DFT results

According to HSE, MgCa2N2 in C2/m (-0.5% isotropic strain within the (001) plane) (remark: without LO-TO splitting) has a maximum zone-center phonon frequency (no LO-TO splitting) of 577 cm^-1.

According to BEEF-vdW, MnCr2Zr in F-43m (at the lattice parameters of TiCr2Mn) (remark: without LO-TO splitting) has a maximum zone-center phonon frequency (no LO-TO splitting) of 305 cm^-1.

At the PET-MAD-S 1.6+D3(BJ) (machine-learned potential) level, SnGaK in P6_3/mmc (remark: without LO-TO splitting) shows a maximum zone-center phonon frequency (no LO-TO splitting) of 235 cm^-1.

According to GGA-PBEsol, ordered In0.5Ga0.5As0.25P0.75 in P3m1 (at the lattice parameters of In2Al2AsP3) (remark: without LO-TO splitting) has a maximum zone-center phonon frequency (no LO-TO splitting) of 357 cm^-1.

At the GGA-PBEsol level, ordered Sc0.5Ga0.5N in P4/nmm (remark: without LO-TO splitting) shows a maximum zone-center phonon frequency (no LO-TO splitting) of 715 cm^-1.

According to HSE, Ag2LaSrSi2 in P-3m1 (at the lattice parameters of SrLaAg2Ge2) (remark: without LO-TO splitting) has a maximum zone-center phonon frequency (no LO-TO splitting) of 234 cm^-1.

At the HSE12s+SOC level, Al3Ti4 in P6/mmm (remark: without LO-TO splitting) shows a maximum zone-center phonon frequency (no LO-TO splitting) of 506 cm^-1.

According to GGA-PBEsol, CuNb in P4/mmm (remark: without LO-TO splitting) has a maximum zone-center phonon frequency (no LO-TO splitting) of 239 cm^-1.

At the DFT-LDA level, TlAuBr4 in C2/m (-2.25% isotropic strain within the (010) plane) (remark: doubtful: differences from other cells or methods may come from unequal k-meshes, smearings or other settings; without LO-TO splitting) shows a maximum zone-center phonon frequency (no LO-TO splitting) of 236 cm^-1.

At the r²SCAN level, AuK2As in Cmcm (remark: without LO-TO splitting) shows a maximum zone-center phonon frequency (no LO-TO splitting) of 211 cm^-1.

According to GGA-PBEsol, Sc3S4 in I4/mmm (remark: without LO-TO splitting) has a maximum zone-center phonon frequency (no LO-TO splitting) of 327 cm^-1.

At the HSE level, V4Co4SiGe3 in P-43m (at 16 GPa) (remark: without LO-TO splitting) shows a maximum zone-center phonon frequency (no LO-TO splitting) of 441 cm^-1.